| compound | system | functional | remark | surface energy (mean of both faces) [J/m²] | energy with respect to the bulk monoclinic (P21/c) phase [meV per cation] |
|---|---|---|---|---|---|
| a free-standing (010) film of 3 cation layers cut from monoclinic (P21/c) Hf0.5Zr0.5O2 | Hf and Zr in alternate planes, bare | one-shot HSE06 on r2SCAN+rVV10 orbitals and geometries | not checked against measurements; it may have no barrier to the lower form; only metastable | 2.00 | 1103.5 |